With TASK, we obtain for N on O's site near the interface of amorphous HfO2 on amorphous InGa3Zn2O8 (6.4 Å into the amorphous InGa3Zn2O8 from interface 1, at a site bonded to 2 Ga + 1 In) (remark: one site in one model; the glass itself may hold the carrier; the same calculation in HSE06 missed its lab check) an E_t − E_v (+1/0), a-InGa₃Zn₂O₈ of 0.50 eV.